Calculations on a two-dimensional crystal of monoclinic BiInSb2Te6 [Cm] (1 layer thick) with PBE+D3(BJ) (remark: doubtful) yield an ionization potential (IP) of 4.92 eV. Calculations on orthorhombic ordered Ga0.5Al0.5N(100) surface [Pmn2_1] (film thickness 7.9 Å) with HSE06@PBE yield an ionization potential (IP) of 6.61 eV. Experimentally, SiO2 (amorphous) has an ionisation energy of 9.4 eV. With GGA-PBEsol, we obtain for the (100) surface of stishovite (SiO2) [P42/mnm] (10.5 Å film) an ionization potential (IP) of 8.59 eV. Calculations on monoclinic GaAlS3(100) surface [C2/m] (film thickness 7.6 Å) with r²SCAN yield an ionization potential (IP) of 6.53 eV.